With r2SCAN+rVV10, we obtain for a surface O atom (bonded to 4 Mg, and to Al of the adsorbate; 0.4 Å above the adsorbate-free surface's top heavy atom) beside intact adsorbed AlCl3 on pristine MgO(100) (coverage 0.71 × 10¹⁴ cm⁻²) a shortest bond length O-Mg of 2.23 Å, a longest bond length O-Mg of 2.26 Å and a bond length O-Al (to the adsorbate) of 1.78 Å.